Computed values

Compound  System  Functional  Remark  Result
W(CO)₆ on wurtzite-type ZnO(101̄0) bearing 3.0 singly coordinated OH, 3.0 bridging OH and 3.0 molecular H₂O per nm²  coverage 0.75 per nm², intact  ωB97M-V//r²SCAN+rVV10  not checked against measurements  adsorption energy (negative if bound) -0.58 eV
H₂ adsorbed on the silicon-terminated (112) face of tetragonal MoSi₂ already covered with 9.7 hydrogen atoms per square nanometer  1.24 nm² cell  r²SCAN+rVV10//rev-vdW-DF2  the same calculation in rev-vdW-DF2 missed its lab check on clean surfaces  adsorption energy (negative if bound) -0.07 eV; change in adsorption energy from the clean surface (positive if weaker) -0.02 eV
PF3 adsorbed on Rh(111) precovered with 2.0 CN per nm²  1.01 nm² cell  rev-vdW-DF2  this method missed its lab check on clean surfaces  adsorption energy (negative if bound) -1.79 eV; change in adsorption energy from the clean surface (positive if weaker) 0.03 eV
N,N'-di-tert-butylacetamidine adsorbed on bare Cu(111)  coverage 0.67 per nm², intact  vdW-DF2  the same calculation in r2SCAN+rVV10 missed its lab check  adsorption energy (negative if bound) -0.65 eV
NiCp2 adsorbed on α-cristobalite SiO2(101) with 4.9 single silanols per nm²  coverage 0.61 per nm², intact  ωB97M-V//r²SCAN+rVV10  the same calculation in r2SCAN+rVV10 missed its lab check  adsorption energy (negative if bound) -0.73 eV
CF₃COOH on an amorphous Al₂O₃ film surface with [OH] = 7.2 nm⁻²  coverage 0.90 per nm², intact  RPBE-D3//r²SCAN+rVV10  not checked against measurements; one small patch, and a learned potential made the glass; the surface is metastable, as it has a lower form; at best metastable, as a reacted form is lower in r2SCAN+rVV10  adsorption energy (negative if bound) -1.12 eV
NH₃ on AlN(0001) with the top Al atoms 75% OH- and 25% H₂O-covered  coverage 1.00 per nm², intact  RPBE-D3//r²SCAN+rVV10  not checked against measurements; the slab has an unscreened polarization field; the surface is metastable, as it has a lower form; at best metastable, as a reacted form is lower in r2SCAN+rVV10  adsorption energy (negative if bound) -0.43 eV
iPrOH adsorbed on a free monolayer of h-BN  coverage 0.74 per nm², intact  HSE06-D3//r²SCAN+rVV10  not checked against measurements  adsorption energy (negative if bound) -0.30 eV
HCl adsorbed on bare Ta(110)  coverage 0.81 per nm², intact  rev-vdW-DF2  the same calculation in r2SCAN+rVV10 missed its lab check; at best metastable, as a reacted form is lower in r2SCAN+rVV10  adsorption energy (negative if bound) -0.26 eV
SiMe2(NMe2)2 adsorbed on Ir(111), with a quarter layer of O in fcc hollows (2×2)  coverage 0.98 per nm², intact  rev-vdW-DF2  not checked against measurements  adsorption energy (negative if bound) -1.39 eV
RuCpEt(CO)2 adsorbed on bare monoclinic WO3(001)  coverage 0.92 per nm², intact  RPBE-D3//r²SCAN+rVV10  not checked against measurements  adsorption energy (negative if bound) -0.76 eV
AlCl₃ on the chlorinated monoclinic HfO₂(1̄11) slab, terminal Cl at 2.3 nm⁻² and bridging Cl at 6.9 nm⁻²  coverage 0.76 per nm², intact  RPA+rSE@PBEsol//r²SCAN+rVV10  not checked against measurements; counts from the monomer, though the vapour can be largely dimers  adsorption energy (negative if bound) -0.99 eV
cyclo-C(CH₂CH₃)CH₂CH₂CHCHCH adsorption structure on Mo(110)  -  RPBE//rev-vdW-DF2  the same calculation in rev-vdW-DF2 missed its lab check  adsorption energy (negative if bound) -0.65 eV; formation energy (against CH4(g) and H2(g)) 8.05 eV
AlH₂F/RhAl(110) with mixed Al/Rh termination  -  RPBE//rev-vdW-DF2  the same calculation in rev-vdW-DF2 missed its lab check  adsorption energy (negative if bound) -2.58 eV; formation energy (against Al(s), HF(g) and H2(g)) -3.00 eV
Al(N(CH3)2)2(dmap) adsorbed on Al/Ni-terminated NiAl(110)  dmap: 1-dimethylamino-2-propoxide  rev-vdW-DF2  this method missed its lab check  adsorption energy (negative if bound) -2.52 eV; formation energy (against Al(s), CH4(g), H2O(g), NH3(g) and H2(g)) 3.79 eV
N₂ on the Ru/Si-terminated CsCl-type RuSi(110) surface  -  rev-vdW-DF2  this method missed its lab check  adsorption energy (negative if bound) -0.55 eV; formation energy (against NH3(g) and H2(g)) 1.14 eV
HfCp2Me2 adsorbed on amorphous Si3N4 with 4.3 NH2 and 4.3 NH per nm²  coverage 0.86 per nm², intact  ωB97M-V//r²SCAN+rVV10  not checked against measurements; one small patch, and a learned potential made the glass; the surface is metastable, as it has a lower form  adsorption energy (negative if bound) -0.98 eV
SiF₂ on Si(100)-(2×1) bearing an OH–H pair on every dimer in the same-side (non-alternating) arrangement along the row  coverage 0.85 per nm², intact  r²SCAN+rVV10 in VASP  not checked against measurements; at best metastable, as a reacted form is lower in r2SCAN+rVV10  adsorption energy (negative if bound) -1.05 eV
SiCl₄ on an amorphous InGaZnO₄ film surface with [OH] = 6.9 nm⁻²  coverage 0.86 per nm², intact  rev-vdW-DF2//r²SCAN+rVV10  not checked against measurements; one small patch, and a learned potential made the glass; the surface is metastable, as it has a lower form; at best metastable, as a reacted form is lower in r2SCAN+rVV10  adsorption energy (negative if bound) -0.86 eV
N₂ adsorption on TiN(111) carrying a complete O overlayer in the positions of the next N plane  coverage 1.08 per nm², intact  r²SCAN+rVV10  not checked against measurements; an idealized termination  adsorption energy (negative if bound) -0.11 eV
H₂S on GaN(101̄0) capped by one F per surface Ga and one H per surface N  coverage 1.01 per nm², intact  rev-vdW-DF2//r²SCAN+rVV10  not checked against measurements  adsorption energy (negative if bound) -0.45 eV
AlMe2Cl on the (110) face of bare W  coverage 0.88 per nm², intact  rev-vdW-DF2  the same calculation in r2SCAN+rVV10 missed its lab check; counts from the monomer, though the vapour can be largely dimers; at best metastable, as a reacted form is lower in r2SCAN+rVV10  adsorption energy (negative if bound) -2.07 eV
F(ads) on CoSi(100), Co/Si-terminated  -  rev-vdW-DF2  this method missed its lab check  adsorption energy (negative if bound) -5.02 eV; formation energy (against HF(g) and H2(g)) -1.13 eV
MoOCl₄ on clean RuO₂(110)  coverage 0.85 per nm², intact  rev-vdW-DF2  the same calculation in r2SCAN+rVV10 missed its lab check; at best metastable, as a reacted form is lower in r2SCAN+rVV10  adsorption energy (negative if bound) -2.22 eV